DFT results

Task: estimate the DD-r2SCAN + one-dimensional multiphonon theory with HSE06 coupling result for the Bi–vacancy pair (E center) in silicon (total magnetic moment 2 μB for q = +1 and 1 μB for q = 0) (remark: the spin is unsure; may be a broken-symmetry spin state; such values missed their lab check badly, and real capture can be far faster).
Answer: direct multiphonon hole capture cross-section at 300 K, charge state 0 1.2e-15 cm²

Task: estimate the B2GP-PLYP-D3(BJ)//ωB97X-D3(BJ) result for the gas-phase dissociative electron attachment e⁻ + La(tBu)Cl2 → La(tBu)Cl + Cl⁻ (remark: not checked against measurements).
Answer: thermodynamic threshold energy at 0 K 1.87 eV

Q: What does ωB97M-V//ωB97X-D3(BJ) give for the gas-phase ion-pair formation e⁻ + ZnCl(Me-amd) → ZnCl⁻ + Me-amd⁺ (rearranged) + e⁻ (Me-amd: N,N'-dimethylacetamidinato) (remark: not checked against measurements)?
A: The thermodynamic threshold energy at 0 K is 9.72 eV.

Q: What does DFT (r2SCAN) give for the Σ3 (771)/(113)[1-10] asymmetric tilt grain boundary in rock-salt MgO (remark: not checked against measurements)?
A: The grain-boundary energy, γ$_{GB}$ is 1.913 J m-2 and the GB excess volume per unit area is 0.42 Å.

Q: What does rev-vdW-DF2 give for free-standing 2H-WTe$_{2}$ monolayer with F at the Te site (remark: not checked against measurements)?
A: The formation energy of the neutral defect relative to gas-phase F$_{2}$ and solid Te is -0.88 eV.

Task: estimate the DFT (r2SCAN) result for a substitutional Zn impurity at the Si site in low quartz (silicon dioxide) (M$_{tot}$ = 1 μ_B at q = +1, M$_{tot}$ = 0 μ_B at q = 0, metastable state at q = +1) (remark: it has rearranged away from the named sites; the same atoms are lower as another defect; the spin is unsure; such energies were too low in their lab check).
Answer: vertical photoluminescence energy for electron capture at charge +1 5.37 eV and vertical optical ionization energy, hole to the valence band, initial charge state +1 1.23 eV

Q: What does scalar-relativistic r2SCAN give for the isolated neutral K–Nb diatomic system (lowest state identified, negative values mean the niobium end is negative)?
A: The electric dipole moment at an internuclear distance of 1.2 Å is 0.51 D, the electric dipole moment at an internuclear distance of 1.3 Å is 0.33 D, the electric dipole moment at an internuclear distance of 1.4 Å is -0.09 D, the electric dipole moment at an internuclear distance of 1.5 Å is -0.59 D, the electric dipole moment at an internuclear distance of 1.6 Å is -1.10 D and the electric dipole moment at an internuclear distance of 1.8 Å is -2.12 D.

Q: What does hybrid DFT (HSE06) give for a substitutional Cu impurity at the Mo site in 3R-molybdenum disulphide [No. 160] (remark: this method missed its lab check)?
A: The q$_{max}$ (stable charge states) is 0.00 e and the q$_{min}$ (lowest stable charge state) is -2 e.

Q: What does HSE06 ΔSCF give for an Al atom (bonded to 5 O at 1.79 to 1.91 Å; 5.3 Å into the amorphous Al2O3 from the interface) in a stack of Al$_{2}$O$_{3}$ on the In-terminated (001) face of InAs (remark: atoms' shifts narrowly missed their lab check; one small model of the interface; the frozen core made Al's shifts 12% off in test molecules)?
A: The ΔBE(Al 2p) vs. the amorphous Al$_{2}$O$_{3}$ interior mean is 0.08 eV.

Q: What does ωB97M-V/SMD//B3LYP-D4 give for the second intermediate in the aqueous cleavage of the Si-O bond of SiF2-O in the ring SiF2O(SiH2O)4 (a cluster model of SiO2) by HF with H3O⁺ (3 further explicit waters, etchant at 1 mol/L, its parts already together, associative path; at this point: adduct)?
A: The Si(central)–O(leaving) Wiberg index is 0.40, the q$_{IAO}$(central Si) is 2.03 e and the charge of the departing O atom in the intrinsic atomic orbital basis is -0.86 e.

Task: estimate the PBEsol on r2SCAN+rVV10 geometries result for a polar o-phase (Pca21) Hf$_{0.5}$Zr$_{0.5}$O$_{2}$ (001) film with 6 layers of metal ions and vacuum on both sides (polar axis c, Hf and Zr in alternate planes, at -3% biaxial strain, with 1 × (OH⁻ added on the positive face and H⁺ added on the negative face) per 25 Å² cell) (remark: not checked against measurements).
Answer: surface energy per unit area (mean of both faces, relative to the equally strained crystal and free H2O at 0 K) 1.2 J m-2, energy relative to the bulk monoclinic (P21/c) phase without strain and free H2O at 0 K 450.6 meV per cation and bulk energy difference ΔE (equally strained parent crystal minus unstrained monoclinic P21/c) 141.2 meV per cation

Task: estimate the ωB97M-V//PBE0-D3(BJ) result for the gas-phase reaction [InH2(vinyl)]2 → 2 InH2(vinyl) (remark: not checked against measurements).
Answer: ΔH$_{diss}$ at 298 K 81.7 kJ/mol, Δ$_{r}$G (298 K, 1 bar) 29 kJ/mol, Δ$_{r}$G (500 K, 1 bar) -11 kJ/mol and Δ$_{r}$G (700 K, 1 bar) -51 kJ/mol

Task: estimate the rev-vdW-DF2 result for In_Si defect in a free-standing MoSi$_{2}$N$_{4}$ monolayer (remark: a carrier spreads over the cell; such values missed their lab check).
Answer: (0/-1) level relative to the valence band maximum 0.40 eV, (0/-1) level's depth below the conduction band minimum 1.37 eV and ε(0/-1) − E$_{vac}$ -5.18 eV

Task: estimate the DFT (r2SCAN) result for As-for-Si substitution at the (114)[1$\bar{1}$0] symmetric tilt grain boundary in MoSi$_{2}$ with the C11b structure (solute at the most compressed Si site of the GB, 1 atom per 0.81 nm²) (remark: not checked against measurements).
Answer: impurity segregation energy with respect to a substitutional lattice site in bulk MoSi$_{2}$ (negative if bound) 0.10 eV

Task: estimate the PBE0-D3(BJ)/SMD//B3LYP-D4 result for Si–H bond scission in Si(OH)$_{2}$F-H by F⁻(aq) (3 additional explicit water molecules, 1 M etchant, associative pathway, not the lowest path found) (remark: this method missed its lab check).
Answer: Gibbs free energy of activation ΔG‡ at 25 °C for the greatest climb from the reactants or any previously reached minimum 80.2 kJ/mol

Q: What does LC-ωPBE-D3(BJ)/SMD//B3LYP-D4 give for the aqueous cleavage of the Si-O bond of SiF3-OSO2OH (a cluster model of SiO2 in sulfuric acid) by OH⁻ (microsolvated by 3 extra waters, 1 mol/L etchant, associative route) (remark: this method missed its lab check)?
A: The Gibbs free energy of activation ΔG‡ at 25 °C for the greatest climb from the reactants or any previously reached minimum is 25.0 kJ/mol and the log10 of the reaction rate per bond in 1/s from the Eyring equation at 25 °C with 1 M etchant is 8.4.